Simulation summary

Calculations on Co<sub>4</sub>P<sub>4</sub>SeS<sub>3</sub> [R3] (+1.2% biaxial strain in the (10-10) plane) with DSH yield a calculated E<sub>g</sub> (direct) of 2.420 eV.
Calculations on chalcopyrite CuGaSe<sub>2</sub> (at 1 GPa) with r²SCAN0 yield a calculated E<sub>g</sub> (direct) of 2.292 eV. Measurements on CuGaSe2 (chalcopyrite, I-42d) at ambient pressure find a band gap of 1.7 eV (298 K).
Calculations on Sr4SeTe3 [Cmmm] with HSE06 yield a calculated E<sub>g</sub> (direct) of 2.506 eV.
Calculations on InGa<sub>3</sub>P<sub>3</sub>As [Amm2] (+0.5% uniaxial strain along [001]) with HSE06 yield a calculated E<sub>g</sub> (direct) of 1.691 eV, a strain-induced change in total energy of 0.154 meV atom⁻¹ and a uniaxial stress (tension positive) of 0.444 GPa.
Calculations on InAl<sub>5</sub>As<sub>4</sub>P<sub>2</sub> [P3m1] with HSE06 yield a calculated E<sub>g</sub> (direct) of 2.426 eV and a reciprocal of the direction-averaged inverse hole effective mass of 0.331 m₀.
With GGA-PBEsol, we obtain for In4AlP4Sb [Imm2] a calculated E<sub>g</sub> (direct) of 0.281 eV.
With HSE06, we obtain for Zn<sub>3</sub>SeTe<sub>2</sub> [P6<sub>3</sub>mc] a calculated E<sub>g</sub> (direct) of 1.556 eV and a reciprocal of the direction-averaged inverse hole effective mass of 0.290 m₀.
Calculations on RbLi₂YCl₆ [#148] (+5.4% shear strain between [0001] and [1-100]) with HSE06 yield a calculated E<sub>g</sub> (direct) of 6.838 eV, a strain-induced change in total energy of 1.296 meV atom⁻¹ and a shear stress of 0.259 GPa.